| crystal | space group | case | theory | remark | result |
|---|---|---|---|---|---|
| rhombohedral LiAsF6 | R-3 | mobile holes (h⁺) | r2SCAN + SOC | The holes are so heavy that they may hop rather than move in bands, which the calculation assumes | highest power factor over relaxation time (300 K) 9.1 ×10¹⁰ W/(m K² s); highest power factor over relaxation time (600 K) 7.3 ×10¹⁰ W/(m K² s); highest power factor over relaxation time (900 K) 6.4 ×10¹⁰ W/(m K² s) |
| tetragonal Ag2MnF6 | P42/mnm | - | r2SCAN+U and HSE06 | - | strongest infrared line 562 cm-1; strongest infrared line's intensity 1207 km/mol; total infrared intensity 2342 km/mol; highest polar longitudinal frequency 638 cm-1 |
| orthorhombic Ba3BPS7 | Pnma | - | r2SCAN+rVV10 | - | rms displacement along one axis at 298 K (Ba) 0.116 Å; rms displacement along one axis at 298 K (B) 0.108 Å; rms displacement along one axis at 298 K (P) 0.100 Å; rms displacement along one axis at 298 K (S) 0.124 Å |
| orthorhombic BaCuO2 | Cmcm | - | r²SCAN | - | mean phonon frequency (Ba) 94 cm-1; mean phonon frequency (Cu) 220 cm-1; mean phonon frequency (O) 347 cm-1 |